compound; case; functional; remark; result
CH3CCCCH2(ads) → CH3CCCCH(ads) + H(ads) on the Mo(110) surface; -; harmonic transition-state theory on r²SCAN+rVV10//rev-vdW-DF2; the same calculation in rev-vdW-DF2 missed its lab check on barriers; "log10(k1/s⁻¹), forward step, T = 200 °C 10.6; log10(k1/s⁻¹), forward step, T = 300 °C 11.0; log10(k1/s⁻¹), forward step, T = 400 °C 11.2; log10 of the backward rate constant in site⁻¹ s⁻¹ at 300 °C and unit coverages 2.7"
reaction Ru(cymene)(tmm)* → Ru(cyclo[C(CH(CH3)2)CHCHC(CH2)CHCH])(tmm)* + H* on Ru(0001) precovered with 10.1 H per nm²; 1.59 nm² cell, cymene: p-cymene, tmm: trimethylenemethane; harmonic transition-state theory on RPBE//rev-vdW-DF2; "the search may have missed a lower arrangement of the layer; may be too fast, as any rise to the separated fragments isn't counted; the reactant is unbound in this method, so this means little"; "log10(k1/s⁻¹), forward step, T = 200 °C 11.4; log10(k1/s⁻¹), forward step, T = 300 °C 11.7; log10(k1/s⁻¹), forward step, T = 400 °C 11.9"